Calculated properties

At the LDA level, a sheet of BiSbSeTe2 [Pm] (2 layers) shows a cleavage energy of 0.44 J/m².
According to PBE+D3(BJ), a two-dimensional (2D) nanosheet of HfSSe [P3m1] (3L) has a cleavage energy of 0.44 J/m².
At the CHGNet 0.3.0+D3(BJ) (machine-learned potential) level, a sheet of GeSSe [P3m1] (3 layers) shows a cleavage energy of 0.42 J/m².
At the r²SCAN+D3(BJ) level, a two-dimensional (2D) nanosheet of Ga2TeSe [P-3m1] (number of layers: 1) shows a cleavage energy of 0.26 J/m².
At the PBE+D3(BJ) level, a two-dimensional (2D) nanosheet of SnCuO2 [P4mm] (2L) (remark: doubtful) shows a cleavage energy of 0.46 J/m².
According to LDA, a sheet of GeSb2Se2Te2 [R3m] (1 layer) has a cleavage energy of 0.34 J/m².
At the PBE+D3(BJ) level, a sheet of Cu2TeS2Se2 [Fmm2] (1 layer) shows a cleavage energy of 0.34 J/m².
According to PBE+D3(BJ), a two-dimensional (2D) nanosheet of ZrPtSe4 [P2/m] (number of layers: 1) has a cleavage energy of 0.52 J/m².